* rhombohedral GaInO$_{4}$Zn [No. 160], cobalt substituting for gallium, 1 of 4 replaced: PBEsol+SOC net spin moment of the cell 2.006 μB, largest spin moment on one atom 1.665 μB, largest orbital moment on one atom, in size 0.123 μB